Calculated properties

PBEsol predicts that ClPPbSn [R3m] has a unit-cell edge length a of 4.125 Å, a cell length c of 21.22 Å, a ρ_calc of 6.250 g cm⁻³ and an average nearest-neighbor distance ⟨dNN⟩ of 2.875 Å.
PBE+U gives LaMnO₆Sb [P3̄1c] a unit-cell edge length a of 5.193 Å and a cell length c of 10.48 Å.
PBE gives ordered CdTe₀.₇₅Se₀.₂₅ [P4̄3m] a unit-cell edge length a of 6.515 Å, a ρ_calc of 5.472 g cm⁻³, an average nearest-neighbor distance ⟨dNN⟩ of 2.774 Å, a shortest Se–neighbor distance in the first coordination shell of 2.725 Å and a longest Se bond length in the first coordination shell of 2.725 Å.
PBE+D3(BJ) predicts that ordered In₀.₇₅Ga₀.₂₅Se₀.₇₅S₀.₂₅ [P3m1] (-3% biaxial strain in the (0001) plane) has a unit-cell edge length a of 3.811 Å, a cell length c of 16.68 Å, a ρ_calc of 5.406 g cm⁻³, an average nearest-neighbor distance ⟨dNN⟩ of 2.558 Å, a shortest In–neighbor distance in the first coordination shell of 2.520 Å and a longest In bond length in the first coordination shell of 2.779 Å.
LDA gives hexagonal germanium(IV) oxide a unit-cell edge length a of 4.877 Å, a cell length c of 5.641 Å and a ρ_calc of 4.486 g cm⁻³. When GeO2 (P3221) is measured, a = 4.987, c = 5.652 Å (α-quartz type, 299 K) and the density is 4.228 g/cm³ (α-quartz type, 298 K).
LDA predicts that N₇Sc₅Y₂ [R3̄m] (+3% biaxial strain in the (0001) plane) has a unit-cell edge length a of 3.314 Å, a cell length c of 54.33 Å, a ρ_calc of 4.828 g cm⁻³, an average nearest-neighbor distance ⟨dNN⟩ of 2.297 Å, a shortest Y–neighbor distance in the first coordination shell of 2.375 Å and a longest Y bond length in the first coordination shell of 2.375 Å.
r²SCAN+D3(BJ) gives ordered W₀.₅Mo₀.₅SSe [P3̄m1] (+1% uniaxial strain along [1-100]) a unit-cell edge length a of 3.256 Å, a cell length c of 25.38 Å, a ρ_calc of 7.197 g cm⁻³, an average nearest-neighbor distance ⟨dNN⟩ of 2.447 Å, a shortest Mo–neighbor distance in the first coordination shell of 2.408 Å and a longest Mo bond length in the first coordination shell of 2.527 Å.
PBE predicts that As₂CoMnV₂ [R3m] (-1.5% biaxial strain in the (11-20) plane) has a unit-cell edge length a of 3.889 Å, a cell length c of 18.73 Å, a ρ_calc of 7.323 g cm⁻³, an average nearest-neighbor distance ⟨dNN⟩ of 2.330 Å, a shortest Mn–neighbor distance in the first coordination shell of 2.262 Å and a longest Mn bond length in the first coordination shell of 2.419 Å.
PBE predicts that a nanosheet of CdO₄Sn₃ has a unit-cell edge length a of 4.249 Å, a b of 7.425 Å, an average nearest-neighbor distance ⟨dNN⟩ of 2.196 Å and a thickness t measured between outermost atomic centres of 2.299 Å.
r²SCAN predicts that Sn2C3Si3 [Cm] (+2.25% uniaxial strain along [001]) has a unit-cell edge length a of 11.36 Å, a b of 3.448 Å, a cell length c of 6.379 Å, a ρ_calc of 4.789 g cm⁻³, an average nearest-neighbor distance ⟨dNN⟩ of 1.917 Å and a shortest C–neighbor distance in the first coordination shell of 1.537 Å.
PBE predicts that Li₂O₄PbTi [I4̄m2] (at 4 GPa) has a unit-cell edge length a of 4.093 Å, a cell length c of 11.71 Å, a ρ_calc of 5.635 g cm⁻³, an average nearest-neighbor distance ⟨dNN⟩ of 2.067 Å, a shortest Ti–neighbor distance in the first coordination shell of 1.953 Å and a longest Ti bond length in the first coordination shell of 2.047 Å.
PBEsol predicts that Ge₂S₃Sn [Immm] has a unit-cell edge length a of 3.859 Å, a b of 5.493 Å, a cell length c of 11.66 Å, a ρ_calc of 4.838 g cm⁻³ and an average nearest-neighbor distance ⟨dNN⟩ of 2.679 Å.